First-principles data

CoAuCu in P3m1, at 10 GPa by PW91 => calculated E_gap 0.00 eV
rhombohedral GeTe, pressure: 4 GPa by PBE => volumetric strain -8.768 %
VTi2HfO8 in Cmmm by PBE (remark: doubtful: it includes the strain energy of another functional's geometry) => formation energy from the elements -2.91 eV per atom
BaS3 in P-421m by PBEsol => lowest zone-center optical phonon frequency (negative if imaginary) 76.76 cm^-1, average ε_∞ 6.645, direction-averaged n(0) 2.578
ZrHf4Se10 in P-3m1 by PBE+D3(BJ) => V/N 24.3 Å³ per atom
Sn4Li9 in P6_3/mmc, +0.8% (0001) biaxial strain by PBE+D3 => DOS near E_F (about ±0.4 eV) 0.237 states/eV per atom
HfZrNbN3 in P-3m1 by PBEsol => V/N 11.2 Å³ per atom
α-quartz SiO2 by MACE-MPA-0 (machine-learned potential) => formation energy from the elements -2.97 eV per atom [experimental value: formation enthalpy = -911.5 kJ/mol (low-temperature quartz, 298 K)]
Cd3Au2Ni3 in Pmmm, +1.6% (001) biaxial strain by r2SCAN (remark: doubtful) => DOS near E_F (about ±0.2 eV) 0.370 states/eV per atom
Ga3InN4 in P3m1, +0.5% (0001) biaxial strain by PBEsol => V/N 12.4 Å³ per atom
MoSeTe, nanosheet by WC => average two-dimensional elastic modulus E_2D 96.76 N/m
WHfO5 in Pm, -3% (100) biaxial strain by PBE => calculated E_gap 1.28 eV
GeSnS2 in P4mm, pressure: 2 GPa by rev-vdW-DF2 => lattice constant a 4.709 Å, c-axis lattice parameter 3.948 Å, ρ_calc 4.846 g/cm^3, mean nearest-neighbour (NN) spacing 2.600 Å, shortest S–X distance (X in the first shell) 2.560 Å, maximum first-shell bond length around sulfur 2.719 Å
Sc2InAlN4 in R3m, R3m order with 30% unlike pairs by PET-MAD-S 1.6 (machine-learned potential) => bulk elastic modulus 212 GPa
Si3GeAs4SeO in P1 by mBJ => calculated minimum direct band gap 1.088 eV
CdAuY6 in Pm-3, pressure: 6 GPa by PBE => V/N 25.3 Å³ per atom
In2B3N4P in R3m by r2SCAN+rVV10 => DOS near E_F (about ±0.2 eV) 0.180 states/eV per atom
Ag3Pt in Pm-3m by rev-vdW-DF2 => DOS near E_F (about ±0.2 eV) 0.318 states/eV per atom, average electron speed at the Fermi level 8.866 10⁵ m/s, G_VRH 37.93 GPa, Hill-averaged Young's modulus 103.8 GPa, C11 158.6 GPa, C12 117.0 GPa
CoGe in P2_13, at the lattice parameters of CoSi by PBE => lowest zone-center optical phonon frequency (negative if imaginary) 166.8 cm^-1
V3CN2 in R32 by LDA => DOS near E_F (about ±0.2 eV) 0.626 states/eV per atom
IrRu in P-6m2, -1% (0001) biaxial strain by PBEsol => lattice constant a 2.681 Å, c-axis lattice parameter 4.331 Å, ρ_calc 18.07 g/cm^3, mean nearest-neighbour (NN) spacing 2.662 Å, shortest Ru–X distance (X in the first shell) 2.662 Å, maximum first-shell bond length around ruthenium 2.681 Å
MoVSe3Te in P3m1, at the lattice parameters of WMoSe3Te by LDA => calculated E_gap 0.00 eV
CrInO3 in Pna2_1 by PBE => lattice constant a 5.415 Å, b lattice parameter 5.287 Å, c-axis lattice parameter 7.619 Å, ρ_calc 6.541 g/cm^3, mean nearest-neighbour (NN) spacing 2.028 Å, shortest In–X distance (X in the first shell) 2.162 Å
Pd2Ir2Si3Ge in Pm by PBEsol+SOC => DOS near E_F (about ±0.2 eV) 0.193 states/eV per atom